Q: What does RPBE + transition-state theory with r2SCAN vibrations give for CuAl in C2/m (stoichiometric crystal, cell with β = 125°) (remark: the same calculation in r2SCAN missed its lab check on diffusion in compounds; leaves out a mechanism that could be faster; a lower path may exist)?
A: The local Arrhenius slope −kB ∂ln D/∂(1/T) at 300 °C for net-transport, non-tracer D of whole formula units along a is 1.62 eV, the log10 Da of whole formula units (Da in cm²/s, net transport along a, not tracer) at 100 °C is -22.5, the log10 Da of whole formula units (Da in cm²/s, net transport along a, not tracer) at 300 °C is -14.8 and the log10 Da of whole formula units (Da in cm²/s, net transport along a, not tracer) at 400 °C is -12.7.

Task: estimate the PBEsol + transition-state theory with r2SCAN vibrations result for orthorhombic iridium monosilicide in Pnma (0.2 at.% excess Ir) (remark: the same calculation in r2SCAN missed its lab check on diffusion in compounds; the perfect crystal would probably distort at 0 K; the crystal distorts easily, so it may depend on the cell; may not be converged with the cell's size; a lower path may exist).
Answer: Arrhenius activation energy of the b-axis mass-transport diffusion coefficient of complete formula units (not a tracer coefficient) at 300 °C 2.33 eV, log10 Db of whole formula units (Db in cm²/s, net transport along b, not tracer) at 100 °C -36.0, log10 Db of whole formula units (Db in cm²/s, net transport along b, not tracer) at 300 °C -25.0 and log10 Db of whole formula units (Db in cm²/s, net transport along b, not tracer) at 400 °C -22.0

Task: estimate the r2SCAN + transition-state theory with r2SCAN vibrations result for Ni5Al3 in Cmmm (stoichiometric crystal, with the a axis shorter than b) (remark: this method missed its lab check on diffusion in compounds; a lower path may exist).
Answer: Arrhenius activation energy of the b-axis mass-transport diffusion coefficient of complete formula units (not a tracer coefficient) at 300 °C 3.69 eV, log10 Db of whole formula units (Db in cm²/s, net transport along b, not tracer) at 100 °C -49.2, log10 Db of whole formula units (Db in cm²/s, net transport along b, not tracer) at 300 °C -31.9, log10 Db of whole formula units (Db in cm²/s, net transport along b, not tracer) at 400 °C -27.1, D0 for net transport of whole formula units (not tracer), ∥ b 4 cm²/s and ΔV* of the net-transport diffusivity of whole formula units (not tracer), along b 0.82 atomic volumes

Q: What does r2SCAN + transition-state theory with r2SCAN vibrations give for cubic PdAl in P2₁3 (stoichiometric crystal) (remark: this method missed its lab check on diffusion in compounds)?
A: The diffusion activation energy Q at 300 °C for net transport of entire formula units (not tracer diffusion) is 3.64 eV, the log10 of the mass-transport (not tracer) diffusion coefficient of whole formula units in cm²/s at 100 °C is -48.9, the log10 of the mass-transport (not tracer) diffusion coefficient of whole formula units in cm²/s at 300 °C is -31.8, the log10 of the mass-transport (not tracer) diffusion coefficient of whole formula units in cm²/s at 400 °C is -27.0, the D0 for net transport of whole formula units (not tracer) is 2 cm²/s and the activation volume for net-transport (non-tracer) diffusion of whole formula units is 1.12 atomic volumes.

Q: What does r2SCAN + transition-state theory with r2SCAN vibrations give for orthorhombic calcium monosilicide in Cmcm (0.2 at.% excess Ca) (remark: this method missed its lab check on diffusion in compounds; uses lower magnetic states in which it wasn't relaxed; a lower path may exist)?
A: The Ea of the formula-unit net-transport diffusivity (not tracer) at 300 °C, ∥ c is 1.46 eV, the lg(D∥c/(cm²/s)) for net, non-tracer transport of complete formula units, T = 100 °C is -27.3, the lg(D∥c/(cm²/s)) for net, non-tracer transport of complete formula units, T = 300 °C is -19.6, the lg(D∥c/(cm²/s)) for net, non-tracer transport of complete formula units, T = 400 °C is -17.8, the pre-exponential term of the formula-unit diffusion coefficient for net transport in the c direction (not a tracer diffusivity) is 2e-07 cm²/s and the ΔV* of the net-transport diffusivity of whole formula units (not tracer), along c is -0.77 atomic volumes.

Task: estimate the PBEsol + transition-state theory with r2SCAN vibrations result for Al3Ni in Pnma (stoichiometric crystal) (remark: the same calculation in r2SCAN missed its lab check on diffusion in compounds; leaves out a mechanism that could be faster; a lower path may exist).
Answer: Arrhenius activation energy of the b-axis mass-transport diffusion coefficient of complete formula units (not a tracer coefficient) at 300 °C 2.12 eV, log10 Db of whole formula units (Db in cm²/s, net transport along b, not tracer) at 100 °C -29.8, log10 Db of whole formula units (Db in cm²/s, net transport along b, not tracer) at 300 °C -19.8 and log10 Db of whole formula units (Db in cm²/s, net transport along b, not tracer) at 400 °C -17.0

Task: estimate the PBEsol + transition-state theory with r2SCAN vibrations result for tetragonal tantalum trialuminide in I4/mmm (0.2 at.% excess Ta, D022 structure) (remark: the same calculation in r2SCAN missed its lab check on diffusion in compounds; a lower path may exist).
Answer: Ea of the formula-unit net-transport diffusivity (not tracer) at 300 °C, ∥ c 2.77 eV, lg(D∥c/(cm²/s)) for net, non-tracer transport of complete formula units, T = 100 °C -40.7, lg(D∥c/(cm²/s)) for net, non-tracer transport of complete formula units, T = 300 °C -27.6 and lg(D∥c/(cm²/s)) for net, non-tracer transport of complete formula units, T = 400 °C -24.0

Task: estimate the r2SCAN + transition-state theory with r2SCAN vibrations result for Ta2Si in I4/mcm (stoichiometric crystal) (remark: this method missed its lab check on diffusion in compounds; a lower path may exist).
Answer: Ea of the formula-unit net-transport diffusivity (not tracer) at 300 °C, ∥ c 5.83 eV, lg(D∥c/(cm²/s)) for net, non-tracer transport of complete formula units, T = 100 °C -79.6, lg(D∥c/(cm²/s)) for net, non-tracer transport of complete formula units, T = 300 °C -52.1, lg(D∥c/(cm²/s)) for net, non-tracer transport of complete formula units, T = 400 °C -44.5, pre-exponential term of the formula-unit diffusion coefficient for net transport in the c direction (not a tracer diffusivity) 0.1 cm²/s and ΔV* of the net-transport diffusivity of whole formula units (not tracer), along c 1.09 atomic volumes

Task: estimate the PBEsol + transition-state theory with r2SCAN vibrations result for orthorhombic nickel monosilicide in Pnma (0.2 at.% excess Ni) (remark: the same calculation in r2SCAN missed its lab check on diffusion in compounds; a lower path may exist).
Answer: Arrhenius activation energy of the b-axis mass-transport diffusion coefficient of complete formula units (not a tracer coefficient) at 300 °C 1.56 eV, log10 Db of whole formula units (Db in cm²/s, net transport along b, not tracer) at 100 °C -26.9, log10 Db of whole formula units (Db in cm²/s, net transport along b, not tracer) at 300 °C -19.3 and log10 Db of whole formula units (Db in cm²/s, net transport along b, not tracer) at 400 °C -17.2

Task: estimate the r2SCAN + transition-state theory with r2SCAN vibrations result for cubic Al₃Lu in Pm3̄m (stoichiometric crystal) (remark: this method missed its lab check on diffusion in compounds; a lower path may exist).
Answer: diffusion activation energy Q at 300 °C for net transport of entire formula units (not tracer diffusion) 4.38 eV, log10 of the mass-transport (not tracer) diffusion coefficient of whole formula units in cm²/s at 100 °C -55.7, log10 of the mass-transport (not tracer) diffusion coefficient of whole formula units in cm²/s at 300 °C -35.1, log10 of the mass-transport (not tracer) diffusion coefficient of whole formula units in cm²/s at 400 °C -29.4, D0 for net transport of whole formula units (not tracer) 3000 cm²/s and activation volume for net-transport (non-tracer) diffusion of whole formula units 0.90 atomic volumes

Q: What does PBEsol + transition-state theory with r2SCAN vibrations give for monoclinic Al₈Mo₃ in C2/m (0.2 at.% excess Al, cell with β = 101°) (remark: the same calculation in r2SCAN missed its lab check on diffusion in compounds; a lower path may exist)?
A: The Ea of the formula-unit net-transport diffusivity (not tracer) at 300 °C, ∥ c is 4.53 eV, the lg(D∥c/(cm²/s)) for net, non-tracer transport of complete formula units, T = 100 °C is -61.4, the lg(D∥c/(cm²/s)) for net, non-tracer transport of complete formula units, T = 300 °C is -40.0 and the lg(D∥c/(cm²/s)) for net, non-tracer transport of complete formula units, T = 400 °C is -34.1.

Task: estimate the r2SCAN + transition-state theory with r2SCAN vibrations result for orthorhombic Al₂Ti in Cmmm (0.2 at.% excess Ti, with the a axis shorter than b) (remark: this method missed its lab check on diffusion in compounds; uses lower magnetic states in which it wasn't relaxed; a lower path may exist).
Answer: local Arrhenius slope −kB ∂ln D/∂(1/T) at 300 °C for net-transport, non-tracer D of whole formula units along a 2.57 eV, log10 Da of whole formula units (Da in cm²/s, net transport along a, not tracer) at 100 °C -38.6, log10 Da of whole formula units (Da in cm²/s, net transport along a, not tracer) at 300 °C -26.5, log10 Da of whole formula units (Da in cm²/s, net transport along a, not tracer) at 400 °C -23.1, pre-exponential factor of the net-transport (non-tracer) diffusion coefficient of whole formula units along the a axis 0.0002 cm²/s and activation volume of the non-tracer, net-transport diffusivity of entire formula units in the [100] direction 0.85 atomic volumes

Task: estimate the PBEsol + transition-state theory with r2SCAN vibrations result for monoclinic AuAl in P2₁/m (stoichiometric crystal, cell with β = 92°) (remark: the same calculation in r2SCAN missed its lab check on diffusion in compounds; a lower path may exist).
Answer: Arrhenius activation energy at 300 °C of the net-transport (not tracer) diffusivity of whole formula units (across (001)) 2.25 eV, log10 of the net-transport (not tracer) diffusivity of whole formula units in cm²/s at 100 °C (across (001)) -30.7, log10 of the net-transport (not tracer) diffusivity of whole formula units in cm²/s at 300 °C (across (001)) -20.1 and log10 of the net-transport (not tracer) diffusivity of whole formula units in cm²/s at 400 °C (across (001)) -17.2

Q: What does PBEsol + transition-state theory with r2SCAN vibrations give for orthorhombic scandium monosilicide in Cmcm (stoichiometric crystal) (remark: the same calculation in r2SCAN missed its lab check on diffusion in compounds; a lower path may exist)?
A: The Ea of the formula-unit net-transport diffusivity (not tracer) at 300 °C, ∥ c is 4.51 eV, the lg(D∥c/(cm²/s)) for net, non-tracer transport of complete formula units, T = 100 °C is -61.0, the lg(D∥c/(cm²/s)) for net, non-tracer transport of complete formula units, T = 300 °C is -39.7 and the lg(D∥c/(cm²/s)) for net, non-tracer transport of complete formula units, T = 400 °C is -33.8.

Task: estimate the r2SCAN + transition-state theory with r2SCAN vibrations result for trigonal Ni₂Al₃ in P3̄m1 (0.2 at.% excess Al) (remark: this method missed its lab check on diffusion in compounds; leaves out a mechanism that could be faster; a lower path may exist).
Answer: Ea of the formula-unit net-transport diffusivity (not tracer) at 300 °C, ∥ c 3.07 eV, lg(D∥c/(cm²/s)) for net, non-tracer transport of complete formula units, T = 100 °C -46.0, lg(D∥c/(cm²/s)) for net, non-tracer transport of complete formula units, T = 300 °C -31.2, lg(D∥c/(cm²/s)) for net, non-tracer transport of complete formula units, T = 400 °C -27.2, pre-exponential term of the formula-unit diffusion coefficient for net transport in the c direction (not a tracer diffusivity) 7e-05 cm²/s and ΔV* of the net-transport diffusivity of whole formula units (not tracer), along c 0.85 atomic volumes

Q: What does PBEsol + transition-state theory with r2SCAN vibrations give for tetragonal Os₂Al₃ in I4/mmm (0.2 at.% excess Al) (remark: the same calculation in r2SCAN missed its lab check on diffusion in compounds; uses lower magnetic states in which it wasn't relaxed; a lower path may exist)?
A: The Ea of the formula-unit net-transport diffusivity (not tracer) at 300 °C, ∥ c is 5.05 eV, the lg(D∥c/(cm²/s)) for net, non-tracer transport of complete formula units, T = 100 °C is -67.6, the lg(D∥c/(cm²/s)) for net, non-tracer transport of complete formula units, T = 300 °C is -43.8 and the lg(D∥c/(cm²/s)) for net, non-tracer transport of complete formula units, T = 400 °C is -37.2.

Q: What does RPBE + transition-state theory with r2SCAN vibrations give for tetragonal diplatinum silicide in I4/mmm (0.2 at.% excess Pt) (remark: the same calculation in r2SCAN missed its lab check on diffusion in compounds; a lower path may exist)?
A: The in-plane (basal) diffusion activation energy Q at 300 °C for net transport of entire formula units (not tracer diffusion) is 2.51 eV, the log10 of the mass-transport (not tracer) diffusion coefficient of whole formula units in cm²/s at 100 °C in the basal plane is -36.4, the log10 of the mass-transport (not tracer) diffusion coefficient of whole formula units in cm²/s at 300 °C in the basal plane is -24.4 and the log10 of the mass-transport (not tracer) diffusion coefficient of whole formula units in cm²/s at 400 °C in the basal plane is -21.1.

Task: estimate the r2SCAN + transition-state theory with r2SCAN vibrations result for tetragonal niobium trialuminide in I4/mmm (stoichiometric crystal, D022 structure) (remark: this method missed its lab check on diffusion in compounds; leaves out a mechanism that could be faster; uses lower magnetic states in which it wasn't relaxed; a lower path may exist).
Answer: Ea of the formula-unit net-transport diffusivity (not tracer) at 300 °C, ∥ c 5.26 eV, lg(D∥c/(cm²/s)) for net, non-tracer transport of complete formula units, T = 100 °C -70.2, lg(D∥c/(cm²/s)) for net, non-tracer transport of complete formula units, T = 300 °C -45.4, lg(D∥c/(cm²/s)) for net, non-tracer transport of complete formula units, T = 400 °C -38.6, pre-exponential term of the formula-unit diffusion coefficient for net transport in the c direction (not a tracer diffusivity) 6 cm²/s and ΔV* of the net-transport diffusivity of whole formula units (not tracer), along c 1.65 atomic volumes

Q: What does r2SCAN + transition-state theory with r2SCAN vibrations give for trigonal Pd₂Al₃ in P3̄m1 (0.2 at.% excess Pd) (remark: this method missed its lab check on diffusion in compounds; a lower path may exist)?
A: The in-plane (basal) diffusion activation energy Q at 300 °C for net transport of entire formula units (not tracer diffusion) is 2.21 eV, the log10 of the mass-transport (not tracer) diffusion coefficient of whole formula units in cm²/s at 100 °C in the basal plane is -32.1, the log10 of the mass-transport (not tracer) diffusion coefficient of whole formula units in cm²/s at 300 °C in the basal plane is -21.7, the log10 of the mass-transport (not tracer) diffusion coefficient of whole formula units in cm²/s at 400 °C in the basal plane is -18.8, the frequency factor for net diffusion of entire formula units perpendicular to the c axis (not tracer diffusion) is 0.005 cm²/s and the ΔV* of the net-transport diffusivity of whole formula units (not tracer), in the basal plane is 0.24 atomic volumes.

Q: What does RPBE + transition-state theory with r2SCAN vibrations give for orthorhombic hafnium monosilicide in Pnma (stoichiometric crystal) (remark: the same calculation in r2SCAN missed its lab check on diffusion in compounds; a lower path may exist)?
A: The Ea of the formula-unit net-transport diffusivity (not tracer) at 300 °C, ∥ c is 5.51 eV, the lg(D∥c/(cm²/s)) for net, non-tracer transport of complete formula units, T = 100 °C is -74.1, the lg(D∥c/(cm²/s)) for net, non-tracer transport of complete formula units, T = 300 °C is -48.2 and the lg(D∥c/(cm²/s)) for net, non-tracer transport of complete formula units, T = 400 °C is -41.0.

Task: estimate the r2SCAN + transition-state theory with r2SCAN vibrations result for Al3Zr in I4/mmm (stoichiometric crystal, D023 structure) (remark: this method missed its lab check on diffusion in compounds; may not be converged with the cell's size; a lower path may exist).
Answer: Ea of the formula-unit net-transport diffusivity (not tracer) at 300 °C, ∥ c 5.51 eV, lg(D∥c/(cm²/s)) for net, non-tracer transport of complete formula units, T = 100 °C -73.3, lg(D∥c/(cm²/s)) for net, non-tracer transport of complete formula units, T = 300 °C -47.3, lg(D∥c/(cm²/s)) for net, non-tracer transport of complete formula units, T = 400 °C -40.1, pre-exponential term of the formula-unit diffusion coefficient for net transport in the c direction (not a tracer diffusivity) 10 cm²/s and ΔV* of the net-transport diffusivity of whole formula units (not tracer), along c 1.75 atomic volumes

Q: What does PBEsol + transition-state theory with r2SCAN vibrations give for hexagonal Zr₄Al₃ in P6/mmm (0.2 at.% excess Al) (remark: the same calculation in r2SCAN missed its lab check on diffusion in compounds; leaves out a mechanism that could be faster; a lower path may exist)?
A: The in-plane (basal) diffusion activation energy Q at 300 °C for net transport of entire formula units (not tracer diffusion) is 4.44 eV, the log10 of the mass-transport (not tracer) diffusion coefficient of whole formula units in cm²/s at 100 °C in the basal plane is -61.7, the log10 of the mass-transport (not tracer) diffusion coefficient of whole formula units in cm²/s at 300 °C in the basal plane is -40.7 and the log10 of the mass-transport (not tracer) diffusion coefficient of whole formula units in cm²/s at 400 °C in the basal plane is -34.9.

Q: What does r2SCAN + transition-state theory with r2SCAN vibrations give for orthorhombic HfAl in Cmcm (stoichiometric crystal) (remark: this method missed its lab check on diffusion in compounds; a lower path may exist)?
A: The Ea of the formula-unit net-transport diffusivity (not tracer) at 300 °C, ∥ c is 4.32 eV, the lg(D∥c/(cm²/s)) for net, non-tracer transport of complete formula units, T = 100 °C is -59.1, the lg(D∥c/(cm²/s)) for net, non-tracer transport of complete formula units, T = 300 °C is -38.8, the lg(D∥c/(cm²/s)) for net, non-tracer transport of complete formula units, T = 400 °C is -33.2, the pre-exponential term of the formula-unit diffusion coefficient for net transport in the c direction (not a tracer diffusivity) is 0.1 cm²/s and the ΔV* of the net-transport diffusivity of whole formula units (not tracer), along c is 0.69 atomic volumes.

Task: estimate the RPBE + transition-state theory with r2SCAN vibrations result for Ru2Al3 in I4/mmm (0.2 at.% excess Ru) (remark: the same calculation in r2SCAN missed its lab check on diffusion in compounds; a lower path may exist; uses lower magnetic states in which it wasn't relaxed).
Answer: Ea of the formula-unit net-transport diffusivity (not tracer) at 300 °C, ∥ c 3.12 eV, lg(D∥c/(cm²/s)) for net, non-tracer transport of complete formula units, T = 100 °C -44.1, lg(D∥c/(cm²/s)) for net, non-tracer transport of complete formula units, T = 300 °C -29.4 and lg(D∥c/(cm²/s)) for net, non-tracer transport of complete formula units, T = 400 °C -25.3